Calculated properties

Within r²SCAN, a Zn atom (bonded to 4 O; 3.90 Å from the defect) at interstitial H (charge -1; as a hydroxyl; nearest metals Ga at 2.5 Å, Zn at 2.7 Å, In at 2.8 Å, In at 3.1 Å and In at 3.1 Å) in amorphous InGaZnO4 with a low mass density of 4.75 g cm⁻³ (remark: such values missed their lab check; a learned potential made the glass; metals trap two of the electrons, and in HSE06 such forms are almost never as stable as charge +1; includes a lasting rearrangement of the glass) is found to have a ⁶⁷Zn NMR quadrupolar coupling parameter C_Q of 41.0 MHz and an EFG asymmetry parameter η of 0.24.